DFT results

At the r²SCAN level, CuMg$_{2}$AlSe$_{4}$ (#31) shows a formation energy of -1.10 eV per atom.

At the r2SCAN+rVV10 level, NaAcTc$_{2}$O$_{6}$ (#155) shows a formation energy of -2.35 eV per atom.

At the r²SCAN level, monoclinic KYGeS4 (P21, no. 4) shows a formation energy of -1.46 eV per atom.

At the r2SCANh level, Ca$_{2}$YNbO$_{6}$ (#14) shows a formation energy of -3.40 eV per atom.

According to r²SCAN, hexagonal thulium sesquioxide has a formation energy of -3.93 eV per atom. Measurements on Tm2O3 (body-centred cubic) find a formation enthalpy of -451.4 kcal/mol, or -3.915 eV/atom (298.15 K).

According to r2SCAN+U, NiAuF4 (P2/m) has a formation energy of -1.53 eV per atom.

According to r2SCAN+rVV10, TaBr2F2 (P21/c) has a formation energy of -2.06 eV per atom.

According to GGA-PBE, ScCoSi$_{3}$ (#65) has a formation energy of -0.61 eV per atom.

According to HSEsol, Cs$_{3}$Cu$_{3}$Sb$_{2}$ (#166) has a formation energy of -0.30 eV per atom.

At the r2SCAN+rVV10 level, CuCl2 (I-42d) shows a formation energy of -0.70 eV per atom. In experiments on CuCl2 (C2/m), the formation enthalpy is -220.1 kJ/mol (298 K).

At the r²SCAN level, PTeO3F3 (Cc) shows a formation energy of -2.14 eV per atom.

At the r2SCAN+rVV10 level, BiXeBr$_{3}$ (#227) shows a formation energy of -0.59 eV per atom.

At the r2SCAN+U+rVV10 level, RaMnO(BO$_{3}$) (#174) shows a formation energy of -2.60 eV per atom.

At the r2SCAN+U+rVV10 level, WTcCl$_{7}$ (#12) shows a formation energy of -1.00 eV per atom.

At the GGA-PBE level, sodium borofluoride (#141) shows a formation energy of -2.94 eV per atom. In the lab, NaBF4 (Cmcm) shows a formation enthalpy of -1774 kJ/mol (single crystal, 298 K).

At the r²SCAN level, KCl$_{2}$ (#166) shows a formation energy of -1.49 eV per atom.

According to HSEsol, Be7Se4S3 (P63) has a formation energy of -1.06 eV per atom.

According to HSE06, cubic Cs2LuAuBr6 (Fm-3m, no. 225) has a formation energy of -1.60 eV per atom.

According to r²SCAN, U4BeSi3 (Cmc21) has a formation energy of -0.27 eV per atom.

According to r²SCAN, RbBe$_{2}$AlF$_{8}$ (#147) has a formation energy of -3.59 eV per atom.

At the GGA-PBE level, Na$_{2}$TiAs$_{2}$ (#72) shows a formation energy of -0.57 eV per atom.

At the r2SCAN+U+rVV10 level, Cs$_{2}$NbVBr$_{6}$ (#25) shows a formation energy of -1.48 eV per atom.

According to HSE06, LiBF4 (Cmcm) has a formation energy of -3.11 eV per atom. In experiments on LiBF4 (P3121), the formation enthalpy is -1838.4 kJ/mol (298 K).

At the r2SCAN+D3 level, S2O3F4 (P1) shows a formation energy of -1.53 eV per atom.